| formula | symmetry | case | theory | remark | e²qQ/h for ⁶⁹Ga [MHz] | local spin population from Voronoi analysis [electrons] |
|---|---|---|---|---|---|---|
| GaN | - | Be–Mg defect pair (Be_Ga–Mg_Ga), charge -1, spin 1/2, about C1 symmetry, nucleus: Ga with 4 N at 1.94 to 1.96 Å, 1.96 Å from the atom with the most spin | PBEsol on HSE06 geometries | - | 5.51 | -0.002 |
| beta-Ga2O3 | C2/m | Zn on Ga's site next to a vacancy of O, charge 0, spin 1/2, on the O site with 3 Ga at a mean 1.91 Å and the Ga site with 6 O at a mean 2.00 Å, about C1 symmetry, nucleus: Ga with 5 O at 1.91 to 1.98 Å, 3.51 Å from the atom with the most spin | DD-PBE0 on HSE06 geometries | this charge is never the stable one | 31.5 | 0.065 |